Computed values

Crystal, System, Functional, Result
gaseous iPr-amd, "name: the neutral radical of the N,N'-diisopropylacetamidinato ligand", ωB97X-D3(BJ), shortest C-H bond length 1.097 Å; longest C-H bond length 1.105 Å; shortest C-C bond length 1.517 Å; longest C-C bond length 1.528 Å; shortest C-N bond length 1.321 Å; longest C-N bond length 1.455 Å
gaseous Ir(acac)(C4H6)⁺, "doublet, cation of: (acetylacetonato)(butadiene)iridium", ωB97X-D3(BJ), Ir-O distance (center to ligand) 2.001 Å; shortest Ir-C distance (center to ligand) 2.136 Å; longest Ir-C distance (center to ligand) 2.148 Å; C4H6-Ir-O angle 135 degrees; O-Ir-O angle 90 degrees